DFT results

Q: What does LDA give for a free-standing 2D crystal of ScSiSe3 [R-3, no. 148] (1 layer)?
A: The calculated energy gap is 1.23 eV.

Q: What does r²SCAN give for the (100) facet of Pb4SnSe2Te3 [Imm2, no. 44] (8.9 Å film)?
A: The calculated energy gap is 1.06 eV.